First-principles data

* orthorhombic Al$_{2}$Ga$_{5}$InN$_{8}$ [C222]: DFT (LDA) computed widest gap near the Fermi level 1.804 eV, computed gap between filled and empty levels 1.804 eV
* paraelectric PS$_{3}$Sn, As incorporated on the P sublattice, substituted fraction x = 1/8: DFT-PBEsol (remark: doubtful: the cells may differ in a second way, such as a distortion that only some of them made, so their differences needn't come from the stated change) computed widest gap near the Fermi level 1.524 eV, computed gap between filled and empty levels 1.524 eV
* As2SSe2 [C2/m], Cl substituting for Se (3-fold site), 1 in 12: HSE06+D3 computed widest gap near the Fermi level 0.587 eV, computed gap between filled and empty levels 0.455 eV, net spin moment of the cell 1 μB, largest spin moment on one atom 0.173 μB [measured: undoped As2SSe2 (amorphous): optical gap 1.94 eV]
* Ge$_{4}$SSe$_{3}$, free-standing 2D crystal: PBEsol+SOC computed widest gap near the Fermi level 0.881 eV, computed gap between filled and empty levels 0.881 eV
* In3Ga2P4Sb [P1]: PBE0 computed widest gap near the Fermi level 1.863 eV, computed gap between filled and empty levels 1.863 eV
* orthorhombic AgAuK$_{2}$O$_{4}$ [Amm2], neutral missing O atom (site 1 of 2), 32-atom simulation cell: DFT-HSE06 computed widest gap near the Fermi level 1.973 eV, computed gap between filled and empty levels 1.973 eV
* trigonal Cd$_{4}$S$_{5}$TeZn$_{2}$ [P3m1], neutral Cd antisite on the Zn site (next to 4 S), 36-atom simulation cell: DFT-HSE06 computed widest gap near the Fermi level 1.190 eV, computed gap between filled and empty levels 1.190 eV
* monoclinic ClCrO$_{3}$Rb [P2$_{1}$/c]: DFT-HSE06 computed widest gap near the Fermi level 4.237 eV, computed gap between filled and empty levels 4.237 eV
* trirutile F$_{6}$Li$_{2}$Ti, O incorporated on the F sublattice (site 1 of 2), 8.33% O substitution: DFT-r2SCAN (remark: doubtful) computed widest gap near the Fermi level 1.883 eV
* PdSe6Cl2 [P21/c], Te substituting for Cl, 12.5% Te: HISS (remark: doubtful) computed widest gap near the Fermi level 1.092 eV
* triclinic As$_{2}$HgO$_{7}$Sr [P$\bar{1}$]: r2SCANh computed widest gap near the Fermi level 2.908 eV, computed gap between filled and empty levels 2.908 eV
* hexagonal BMg$_{3}$N$_{3}$ [P6$_{3}$/mmc], Au incorporated on the B sublattice, substituted fraction x = 1/6: GW (G0W0 from r2SCAN) computed widest gap near the Fermi level 1.259 eV, computed gap between filled and empty levels 1.161 eV
* Sr4IrO6 [R-3c], Cd substituting for Ir, 1 in 4: DFT-PBEsol computed widest gap near the Fermi level 2.327 eV, computed gap between filled and empty levels 0.000 eV
* Ag2CdGeS4 [Pmn21], Se substituting for S (site 2 of 3), 1 in 16: DFT-r2SCAN computed widest gap near the Fermi level 0.970 eV, computed gap between filled and empty levels 0.970 eV [measured: undoped Ag2CdGeS4 (orthorhombic, Pna2_1, Pna21): band gap 2.32 eV]
* orthorhombic AsGaIn$_{5}$P$_{5}$ [Pmm2], neutral missing P atom (site 1 of 5), 24-atom simulation cell: DFT-HSE06 computed widest gap near the Fermi level 0.741 eV, computed gap between filled and empty levels 0.000 eV
* orthorhombic Br$_{2}$Yb [Pbca], Cl incorporated on the Br sublattice (4-fold site), substituted fraction x = 1/16: DFT-r2SCAN (remark: doubtful: two programs disagree under PBEsol) computed widest gap near the Fermi level 1.084 eV, computed gap between filled and empty levels 1.084 eV